DFT results

## ordered CdTe0.8S0.2 in R3m
r2SCAN+rVV10 results
density ρ: 5.63 g/cm³
energy relative to competing phases: 31 meV/atom
cohesive energy: 2.51 eV atom⁻¹

## aragonite CaCO3 in Pnma
r2SCAN+rVV10 results
density ρ: 3.02 g/cm³
energy relative to competing phases: -220 meV/atom
cohesive energy: 6.18 eV atom⁻¹
experiment: density 2.94 g/cm³ (aragonite, specific gravity); CaCO3 (R-3c): cohesive energy 5.9062 eV per atom (298.15 K, enthalpy of atomisation at 298 K)

## AuGeTe in P213
r2SCAN+rVV10 results
density ρ: 9.51 g/cm³
energy relative to competing phases: 15 meV/atom
cohesive energy: 3.50 eV atom⁻¹
DOS at the Fermi level: 0.42 per eV per atom

## Ta3Al in Cmcm
r2SCAN+rVV10 results
density ρ: 13.75 g/cm³
energy relative to competing phases: 39 meV/atom
cohesive energy: 7.38 eV atom⁻¹
DOS at the Fermi level: 0.40 per eV per atom

## HfTeO5 in Cc
r2SCAN results
density ρ: 7.67 g/cm³
energy relative to competing phases: 91 meV/atom
cohesive energy: 5.36 eV atom⁻¹

## K2La2Ti3O10 in I4/mmm
r2SCAN results
density ρ: 4.89 g/cm³
energy relative to competing phases: -5 meV/atom
cohesive energy: 6.38 eV atom⁻¹

## GeAs2Te4 in R-3m
r2SCAN results
density ρ: 6.02 g/cm³
cohesive energy: 2.65 eV atom⁻¹
experiment: density 6.26 g/cm³ (trigonal, X-ray density)

## KLiO in P4/nmm
r2SCAN+rVV10 results
density ρ: 2.71 g/cm³
energy relative to competing phases: 8 meV/atom
cohesive energy: 3.40 eV atom⁻¹

## SrMgGe in Pnma
r2SCAN results
density ρ: 3.97 g/cm³
energy relative to competing phases: 12 meV/atom
cohesive energy: 3.09 eV atom⁻¹

## Sc2SbTe in R-3m
r2SCAN results
density ρ: 5.51 g/cm³
energy relative to competing phases: 34 meV/atom
cohesive energy: 4.44 eV atom⁻¹
DOS at the Fermi level: 0.53 per eV per atom

## VBe7Sn8Sb16 in P1
r2SCAN results
density ρ: 5.44 g/cm³
energy relative to competing phases: 44 meV/atom
cohesive energy: 3.07 eV atom⁻¹

## melilite Sr2CoSi2O7
r2SCAN+U results
density ρ: 4.01 g/cm³
energy relative to competing phases: -17 meV/atom

## InSbSe in Pm
r2SCAN+rVV10 results
density ρ: 5.48 g/cm³
energy relative to competing phases: 17 meV/atom
cohesive energy: 3.12 eV atom⁻¹

## LaSc7Cr8Te8O48 in P-1
r2SCAN+U results
density ρ: 5.35 g/cm³
energy relative to competing phases: 33 meV/atom

## ZrRhAs in F-43m
r2SCAN results
density ρ: 7.98 g/cm³
energy relative to competing phases: 9 meV/atom
cohesive energy: 5.82 eV atom⁻¹

## ordered AgTe0.5Se1.5 in Cc
r2SCAN+rVV10 results
density ρ: 7.06 g/cm³
energy relative to competing phases: 4 meV/atom
cohesive energy: 2.90 eV atom⁻¹
DOS at the Fermi level: 0.06 per eV per atom